Calculated properties

- m-hafnium oxide, La substituting for Hf next to interstitial Cu, net spin 1 μB at charge +1 and 0 μB at charge 0: HISS (remark: such values missed their lab check) Franck–Condon shift dFC in charge state +1, from the geometry of charge state 0 1.95 eV, Franck–Condon shift dFC in charge state 0, from the geometry of charge state +1 1.55 eV
- α-quartz silica [P3221, trigonal], Zr substituting for Si next to Zr substituting for Si, net spin 0 μB at charge 0 and 1 μB at charge -1, in a metastable form at charge 0: DD-r²SCAN (remark: the same atoms are lower as another defect; the pair isn't bound at some charges; such values missed their lab check) Franck–Condon shift dFC in charge state 0, from the geometry of charge state -1 2.03 eV, Huang–Rhys factor S for relaxation in charge state 0 from the geometry of charge state -1 74, effective harmonic phonon energy of the q = 0 potential energy curve in the 0/-1 configuration coordinate diagram 24 meV, Franck–Condon shift dFC in charge state -1, from the geometry of charge state 0 2.02 eV, Huang–Rhys factor S for relaxation in charge state -1 from the geometry of charge state 0 57, effective harmonic phonon energy of the q = -1 potential energy curve in the 0/-1 configuration coordinate diagram 31 meV
- rhombohedral LaAlO3 [R-3c], N on O's site, net spin 2 μB at charge +1 and 1 μB at charge 0: hybrid DFT (HSE06) (remark: one charge is never the lowest (negative U); the spin is unsure; such values missed their lab check) Franck–Condon shift dFC in charge state +1, from the geometry of charge state 0 0.96 eV, Huang–Rhys factor S for relaxation in charge state +1 from the geometry of charge state 0 26, effective harmonic phonon energy of the q = +1 potential energy curve in the +1/0 configuration coordinate diagram 29 meV, Franck–Condon shift dFC in charge state 0, from the geometry of charge state +1 1.08 eV, Huang–Rhys factor S for relaxation in charge state 0 from the geometry of charge state +1 29, effective harmonic phonon energy of the q = 0 potential energy curve in the +1/0 configuration coordinate diagram 31 meV
- C (carbon) [Fd-3m, cubic], substitutional S atom, net spin 0 μB at charge 0 and 1 μB at charge -1: hybrid DFT (HSE06) (remark: such values missed their lab check) Franck–Condon shift dFC in charge state 0, from the geometry of charge state -1 0.23 eV, Huang–Rhys factor S for relaxation in charge state 0 from the geometry of charge state -1 3.1, effective harmonic phonon energy of the q = 0 potential energy curve in the 0/-1 configuration coordinate diagram 73 meV, Franck–Condon shift dFC in charge state -1, from the geometry of charge state 0 0.20 eV, Huang–Rhys factor S for relaxation in charge state -1 from the geometry of charge state 0 2.9, effective harmonic phonon energy of the q = -1 potential energy curve in the 0/-1 configuration coordinate diagram 69 meV